First-principles data

| compound | symmetry | system | functional | result |
|---|---|---|---|---|
| tetragonal Ga2Se2S | I41md | 600 K | r2SCAN+rVV10 | lattice thermal conductivity 1.2 W/m·K; isotopically pure κ_ph 1.2 W/m·K; κ_lat (grain size 100 nm) 0.94 W/m·K; phonon thermal diffusivity 0.81 mm²/s; ρc_v 1.51 MJ/(m³ K); anharmonic phonon line width in % of frequency (heat-capacity-weighted average) 6.4 |
| monoclinic Au3P11 | Cm | - | r2SCAN | electronic dielectric constant 13.9; ionic dielectric constant 0.47; refractive index 3.73; n_max − n_min 0.057; optical reflectivity at photon energies below E_g 0.333; electronic polarizability volume 53.7 Å³ per formula unit |